Computed values

At the DFT-r2SCAN level, Cr5 Ga1 Se8 in F-43m shows a mean vibrational frequency of 175 1/cm, a Debye temperature from the first moment of the phonon density of states of 336 K, a largest phonon band gap of 6 1/cm, a zero-point vibrational energy (ZPVE) of 32.5 meV/atom and a constant-volume specific heat (Cv, 298 K) of 0.340 J/g·K.
According to r²SCAN+rVV10, Bi2 O1 S2 in C2/m has an average Bi vibrational frequency ωav of 89 1/cm, an average O vibrational frequency ωav of 396 1/cm and an average S vibrational frequency ωav of 209 1/cm.
According to r²SCAN+rVV10, cubic TlI has an average Tl vibrational frequency ωav of 34 1/cm and an average I vibrational frequency ωav of 57 1/cm.
According to r²SCAN+U, O4 W1 Y1 in C2 has an average Y vibrational frequency ωav of 185 1/cm, an average W vibrational frequency ωav of 178 1/cm and an average O vibrational frequency ωav of 449 1/cm.
At the r²SCAN+rVV10 level, HgCd3Se4 in P-43m shows an average Hg vibrational frequency ωav of 58 1/cm, an average Cd vibrational frequency ωav of 99 1/cm and an average Se vibrational frequency ωav of 148 1/cm.
At the r²SCAN+rVV10 level, Ca3Te2S in P-3m1 shows an average Ca vibrational frequency ωav of 169 1/cm, an average Te vibrational frequency ωav of 98 1/cm and an average S vibrational frequency ωav of 186 1/cm.
At the r²SCAN+rVV10 level, K2 Se2 in P-62m shows an average K vibrational frequency ωav of 116 1/cm and an average Se vibrational frequency ωav of 108 1/cm.
According to r²SCAN+U, Al1 O6 Ti2 V1 in P1 has an average Al vibrational frequency ωav of 401 1/cm, an average Ti vibrational frequency ωav of 290 1/cm, an average V vibrational frequency ωav of 263 1/cm and an average O vibrational frequency ωav of 453 1/cm.
At the r²SCAN+U level, Ba2 O6 Ta1 W1 in Fm-3m shows an average Ba vibrational frequency ωav of 108 1/cm, an average Ta vibrational frequency ωav of 187 1/cm, an average W vibrational frequency ωav of 174 1/cm and an average O vibrational frequency ωav of 408 1/cm.
According to r²SCAN+U, Mn1 O3 Zr1 in R3c has an average Mn vibrational frequency ωav of 186 1/cm, an average Zr vibrational frequency ωav of 220 1/cm and an average O vibrational frequency ωav of 404 1/cm.
At the DFT-r2SCAN level, F6 Rh1 Zn1 in R-3 shows an average Zn vibrational frequency ωav of 176 1/cm, an average Rh vibrational frequency ωav of 280 1/cm and an average F vibrational frequency ωav of 303 1/cm.
According to DFT-r2SCAN, Na3BiO4 in P2/c has an average Na vibrational frequency ωav of 204 1/cm, an average Bi vibrational frequency ωav of 150 1/cm and an average O vibrational frequency ωav of 382 1/cm.
At the DFT-r2SCAN level, BaLa2RuO7 in P21/c shows a mean vibrational frequency of 290 1/cm, a Debye temperature from the first moment of the phonon density of states of 556 K, a largest phonon band gap of 18 1/cm, a zero-point vibrational energy (ZPVE) of 53.9 meV/atom and a constant-volume specific heat (Cv, 298 K) of 0.361 J/g·K.
At the DFT-r2SCAN level, KLiSe in P4/nmm shows an average K vibrational frequency ωav of 115 1/cm, an average Li vibrational frequency ωav of 307 1/cm and an average Se vibrational frequency ωav of 109 1/cm.
According to DFT-r2SCAN, BeGeAs2 in I-42d has an average Be vibrational frequency ωav of 487 1/cm, an average Ge vibrational frequency ωav of 200 1/cm and an average As vibrational frequency ωav of 184 1/cm.
At the r²SCAN+rVV10 level, telluronevskite (Bi3TeSe2) in P-3m1 shows an average Bi vibrational frequency ωav of 72 1/cm, an average Te vibrational frequency ωav of 96 1/cm and an average Se vibrational frequency ωav of 114 1/cm.
At the DFT-r2SCAN level, Be1 Cd1 P4 Sn2 in I-4 shows an average Be vibrational frequency ωav of 443 1/cm, an average Cd vibrational frequency ωav of 107 1/cm, an average Sn vibrational frequency ωav of 137 1/cm and an average P vibrational frequency ωav of 289 1/cm.
According to r²SCAN+U, La1 O8 P2 V1 in C2 has an average La vibrational frequency ωav of 116 1/cm, an average V vibrational frequency ωav of 304 1/cm, an average P vibrational frequency ωav of 641 1/cm and an average O vibrational frequency ωav of 507 1/cm.
According to DFT-r2SCAN, Ag2 S3 Se1 Y2 in Cm has an average Ag vibrational frequency ωav of 73 1/cm, an average Y vibrational frequency ωav of 134 1/cm, an average Se vibrational frequency ωav of 143 1/cm and an average S vibrational frequency ωav of 224 1/cm.
At the r²SCAN+U level, Cr1 Mo2 O6 V1 in R3 shows an average Cr vibrational frequency ωav of 296 1/cm, an average V vibrational frequency ωav of 275 1/cm, an average Mo vibrational frequency ωav of 225 1/cm and an average O vibrational frequency ωav of 459 1/cm.
At the r²SCAN+U level, CaMnP4O12 in C2/c shows an average Ca vibrational frequency ωav of 228 1/cm, an average Mn vibrational frequency ωav of 192 1/cm, an average P vibrational frequency ωav of 640 1/cm and an average O vibrational frequency ωav of 522 1/cm.
At the DFT-r2SCAN level, pseudobrookite Sc2TiO5 shows an average Sc vibrational frequency ωav of 297 1/cm, an average Ti vibrational frequency ωav of 304 1/cm and an average O vibrational frequency ωav of 433 1/cm.
At the r²SCAN+rVV10 level, C4H4MnN8O2 in P2_1/c shows an average Mn vibrational frequency ωav of 186 1/cm, an average C vibrational frequency ωav of 863 1/cm, an average O vibrational frequency ωav of 469 1/cm, an average N vibrational frequency ωav of 682 1/cm and an average H vibrational frequency ωav of 1663 1/cm.
According to r²SCAN+rVV10, Cu2SnTe3 in Imm2 has an average Cu vibrational frequency ωav of 128 1/cm, an average Sn vibrational frequency ωav of 124 1/cm and an average Te vibrational frequency ωav of 113 1/cm.
At the DFT-r2SCAN level, ordered Mg0.5Cd0.5S in Pna2_1 shows an average Mg vibrational frequency ωav of 259 1/cm, an average Cd vibrational frequency ωav of 98 1/cm and an average S vibrational frequency ωav of 242 1/cm.
At the DFT-r2SCAN level, Li4 O18 in P2_1/c shows a mean vibrational frequency of 338 1/cm, a Debye temperature from the first moment of the phonon density of states of 649 K, a largest phonon band gap of 656 1/cm, a zero-point vibrational energy (ZPVE) of 62.9 meV/atom and a constant-volume specific heat (Cv, 298 K) of 1.39 J/g·K.
According to DFT-r2SCAN, Sc3Ni4Si4 in Immm has an average Sc vibrational frequency ωav of 222 1/cm, an average Ni vibrational frequency ωav of 194 1/cm and an average Si vibrational frequency ωav of 321 1/cm.
According to DFT-r2SCAN, Mg3 O7 Ti2 in Cmc2_1 has an average Mg vibrational frequency ωav of 301 1/cm, an average Ti vibrational frequency ωav of 313 1/cm and an average O vibrational frequency ωav of 441 1/cm.
At the r²SCAN+U level, Mn1 O3 Sr1 in Pm-3m shows an average Sr vibrational frequency ωav of 149 1/cm, an average Mn vibrational frequency ωav of 311 1/cm and an average O vibrational frequency ωav of 392 1/cm.
According to DFT-r2SCAN, Ac1 As1 O2 Ti1 in Cmcm has an average Ac vibrational frequency ωav of 105 1/cm, an average Ti vibrational frequency ωav of 209 1/cm, an average As vibrational frequency ωav of 160 1/cm and an average O vibrational frequency ωav of 375 1/cm.
At the DFT-r2SCAN level, Rh1 Ti2 in I4/mmm shows an average Ti vibrational frequency ωav of 244 1/cm and an average Rh vibrational frequency ωav of 151 1/cm.
According to DFT-r2SCAN, Ruddlesden-Popper Ba2ZrO4 has an average Ba vibrational frequency ωav of 100 1/cm, an average Zr vibrational frequency ωav of 232 1/cm and an average O vibrational frequency ωav of 333 1/cm.